Simulation summary

Crystal & Case & Method & Sn–N(leaving group) distance [Å] & Interatomic distance between Sn and O in the new bond [Å] & Angle between the newly formed bond and the leaving-group bond [°] \\
\hline
intermediate in aqueous HF cleavage of the Sn-N bond of SnF₃-NHSn(OH)₃, a cluster model of an oxidised Sn nitride surface & 3 further explicit waters, etchant at 1 mol/L, a path on which the metal first binds the new group; at this point: with the bond whole and a new group other than water on the metal & B3LYP-D4/C-PCM & 2.195 & 2.057 & 92 \\